- K2BaMnV2O8 (P-3m1), -1% biaxial strain in the (11-20) plane: DFT-r2SCAN (remark: doubtful) hole mass (harmonic mean over directions) 8.626 m_e
- rhombohedral ordered RbAu3Sn0.5Ge0.5 (R3m): SevenNet-0 (machine-learned potential) formation energy -0.28 eV per atom
- orthorhombic elemental uranium (Cmcm): PBEsol+SOC transverse speed of sound in a polycrystal 2.489 km/s, elastic Debye temperature 304.8 K; vs experiment: transverse speed of sound 1940 m/s (α), Debye temperature 248 K (calorimetric, low-temperature limit)
- A15 Nb3Sn (Pm-3n), -3% biaxial strain in the (110) plane, other dimensions held: PET-OMat-S (machine-learned potential) energy relative to the unstrained cell 36.88 meV/atom, mean in-plane stress, positive in tension -11.37 GPa